Calculated properties

| Formula | Symmetry | System | Method | Remark | Result |
|---|---|---|---|---|---|
| hydroxylated monoclinic HfO2(-111), with 2.3 terminal OH and 2.3 bridging OH per nm² | - | C atom (in C8H20N2OTa; bonded to 2 H, N and C; one of 2 alike) of the adsorbed product of the step O-Ta(NtBu)(NEt2)2* + H2O → O-Ta(NtBu)(NEt2)(OH)* + HNEt2 (earlier: Ta(NtBu)(NEt2)3 binds at O-H and loses NEt2 as HNEt2), coverage 0.76 per nm² | r2SCAN ΔSCF on r2SCAN+rVV10 geometries | not checked against measurements; the product may have lower forms | core-level C 1s binding-energy shift (relative to C bonded to 2 H, N and C in gaseous Ta(NtBu)(NEt2)3, a mean over 6 such atoms) 0.16 eV; initial-state part of the C 1s shift (relative to C bonded to 2 H, N and C in gaseous Ta(NtBu)(NEt2)3, a mean over 6 such atoms) 0.87 eV; final-state (screening) part of the C 1s shift (relative to C bonded to 2 H, N and C in gaseous Ta(NtBu)(NEt2)3, a mean over 6 such atoms) -0.71 eV |
| AlN | P63mc | ordered alloy with Sn on 1 of 8 Al sites, wurtzite structure, neutral Al7SnN8 cell of symmetry Cm, in tension along [0001], other stresses relaxed | r²SCAN | the cell distorts with no load, and only one orientation of that was followed | elastic strain energy per atom under a tensile strain of 11.9% 136.5 meV/atom; elastic strain energy per atom under a tensile strain of 12.5% 149.0 meV/atom |
| ClF3 adsorbed on Ge(100)-(2×1), with one OH and one H on each dimer, and every OH on the same side of the row | - | coverage 0.78 per nm², reacted: split into FCl (unbound) and 2 × F (on Ge), 2 Cl-F bonds opened | ωB97M-V//r2SCAN+rVV10 | not checked against measurements; other products may be lower | reactive adsorption energy relative to the gas-phase molecule (negative = exothermic) -5.62 eV |
| gas-phase protolysis MoCp2Cl2 + HI → MoCpCl2I + CpH | - | - | ωB97M-V//ωB97X-D3(BJ) | this method missed its lab check on activation energies | 298 K enthalpy of the transition structure for elementary step 2 of 2 on the singlet PES relative to infinitely separated reactants 138.1 kJ mol⁻¹ |